{"formula": "Na2LuMoO4(PO4)", "sg": "Ibca", "xc": "r²SCAN", "F_vib(50 K) [meV/atom]": 73, "F_vib(100 K) [meV/atom]": 70, "F_vib(200 K) [meV/atom]": 57, "F_vib(298 K) [meV/atom]": 37, "F_vib(600 K) [meV/atom]": -59, "F_vib(1000 K) [meV/atom]": -240}
{"formula": "GaGeSe3", "sg": "P-31m", "xc": "r2SCAN+rVV10", "F_vib(50 K) [meV/atom]": 28, "F_vib(100 K) [meV/atom]": 23, "F_vib(200 K) [meV/atom]": 1, "F_vib(298 K) [meV/atom]": -32, "F_vib(600 K) [meV/atom]": -176, "F_vib(1000 K) [meV/atom]": -427}